Formula & Case & Functional & Remark & Result \\
\hline
oxidative addition RhCl(PF3)(g) + CH4(g) → RhH(CH3)Cl(PF3)(g) & - & PW6B95-D3(BJ)//ωB97X-D3(BJ) & the same calculation in ωB97M-V missed its lab check on activation energies & activation enthalpy ΔH‡ at 298 K for the singlet pathway from isolated reactants 7.7 kJ/mol \\
gas-phase reaction GaMe2(NEt2) → GaHMe2 + EtN=CHMe & - & r2SCAN-D4//PBE0-D3(BJ) & not checked against measurements & one-step enthalpic barrier at 298 K 129.9 kJ/mol \\
gas-phase conversion of Al(CH3)2Cl to Al(CH3)Cl2 via protonolysis by HCl with release of CH4 & - & ωB97M-V//ωB97X-D3(BJ) & this method missed its lab check on activation energies & activation enthalpy ΔH‡ at 298 K for the singlet pathway from isolated reactants 7.1 kJ/mol \\
gas-phase reaction La(iPrCp)3 + H2O → La(iPrCp)2(OH) + iPrCpH & - & PBE0-D3(BJ) & not checked against measurements; the saddle lies below the separated products; the barrier from the reactants' complex may be much higher & enthalpy of activation, ΔH‡, at T = 298 K for a single step, with separated reactants as the zero of enthalpy 27.0 kJ/mol; activation entropy at 298 K and 1 bar for a single step, relative to separated reactants -148 J/(mol K) \\
gas-phase reaction Ge(iPr)Cl3 → GeHCl3 + propene & - & ωB97M-V//PBE0-D3(BJ) & not checked against measurements & one-step enthalpic barrier at 298 K 360.5 kJ/mol; one-step free-energy barrier, ΔG‡, at T = 298 K and p = 1 bar 362 kJ/mol; one-step free-energy barrier, ΔG‡, at T = 500 K and p = 1 bar 362 kJ/mol; one-step free-energy barrier, ΔG‡, at T = 700 K and p = 1 bar 362 kJ/mol \\
gas-phase reaction BCl2(OiPr) → BCl2(OH) + propene & - & r2SCAN-D4//PBE0-D3(BJ) & not checked against measurements & one-step enthalpic barrier at 298 K 205.4 kJ/mol \\
gas-phase reaction Cr(iPr-amd)3 + H2O → Cr(OH)(iPr-amd)2 + HiPr-amd & iPr-amd: N,N'-diisopropylacetamidinato & PBE0-D3(BJ) & not checked against measurements; the saddle lies below the separated products; the barrier from the reactants' complex may be much higher & enthalpy of activation, ΔH‡, at T = 298 K for a single step, with separated reactants as the zero of enthalpy 48.8 kJ/mol; activation entropy at 298 K and 1 bar for a single step, relative to separated reactants -171 J/(mol K) \\
gas-phase conversion of NbCl5 to Nb(CH3O)Cl4 via protonolysis by CH3OH with release of HCl & - & ωB97M-V//ωB97X-D3(BJ) & this method missed its lab check on activation energies & activation enthalpy ΔH‡ at 298 K for the singlet pathway from isolated reactants -7.3 kJ/mol \\
gas-phase reaction Ir(iPr-amd)(C2H4)2 + NH3 → Ir(NH2)(C2H4)2 + HiPr-amd & iPr-amd: N,N'-diisopropylacetamidinato & r2SCAN-D4//PBE0-D3(BJ) & not checked against measurements; the saddle lies below the separated products; the barrier from the reactants' complex may be much higher & enthalpy of activation, ΔH‡, at T = 298 K for a single step, with separated reactants as the zero of enthalpy -8.5 kJ/mol \\
gas-phase conversion of WCl5 to W(HCOO)Cl4 via protonolysis by HCOOH with release of HCl & - & PBE0-D3(BJ)//ωB97X-D3(BJ) & the same calculation in ωB97M-V missed its lab check on activation energies; strong spin-orbit coupling is left out & ΔH‡ (298 K, doublet path, vs. separated reactants) 9.7 kJ/mol \\
gas-phase reaction MoO2Br2 + Si(CH3)(OSiH3)3 → MoO(OSi(OSiH3)3)(CH3)Br2 & second reactant: a molecular model of a methyl; surface modeled: a low-k organosilicate & PW6B95-D3(BJ)//ωB97X-D3(BJ) (ωB97X-V for some structures) & not checked against measurements; another of the model's groups binds in the highest saddle, which may lie too low & activation enthalpy ΔH‡ at 298 K for the singlet pathway from isolated reactants 116.2 kJ/mol \\
gas-phase oxidative addition Ru(C2H5)Cp(CO) + HCl → RuH(C2H5)CpCl(CO) & - & ωB97M-V//ωB97X-D3(BJ) & this method missed its lab check on activation energies & activation enthalpy ΔH‡ at 298 K for the singlet pathway from isolated reactants 27.8 kJ/mol \\